Calculated properties

[harmonic transition-state theory on RPBE//rev-vdW-DF2] reaction Ru(Me-amd)2(CO)2* → Ru(CH3NC(CH3)NCH2)(Me-amd)(CO)2* + H* on Ru(0001) precovered with 5.0 O per nm², 1.59 nm² cell, Me-amd: N,N'-dimethylacetamidinate (remark: may be too fast, as any rise to the separated fragments isn't counted): log10 of the reactive uptake coefficient at 300 °C, excluding site blocking by the layer = -21.9
[LAK on r2SCAN geometries] amorphous GaZnO_x (Ga/Zn = 5/1), Ga atom (bonded to 4 O; to 5 O without the defect; 2.23 Å from the defect) at an O vacancy (charge +2; the missing O was bonded to 2 Ga and 2 Zn; nearest metals Ga at 2.2 Å, Ga at 2.4 Å, Zn at 2.5 Å, Zn at 2.7 Å and Ga at 3.0 Å) (remark: such values missed their lab check; a learned potential made the glass; includes a lasting rearrangement of the glass): ⁷¹Ga quadrupole coupling constant (C_Q) = 19.3 MHz
[ωB97X-D3(BJ)] gaseous CCl3Br, name: bromotrichloromethane: Hirshfeld charge of the carbon atom = 0.02 e, Hirshfeld partial charge on each chlorine atom = -0.01 e, Hirshfeld charge of the bromine atom = 0.00 e
[scalar-relativistic ωB97M-V] He–Zr pair (neutral atoms, isolated), lowest-lying state found, measured from the free-atom dissociation limit (remark: not checked against measurements): interatomic potential at 0.3 Å = 726.3 eV, interatomic potential at 0.35 Å = 523.9 eV, interatomic potential at 0.4 Å = 384.3 eV, interatomic potential at 0.45 Å = 284.6 eV, interatomic potential at 0.5 Å = 212.8 eV, interatomic potential at 0.6 Å = 123.4 eV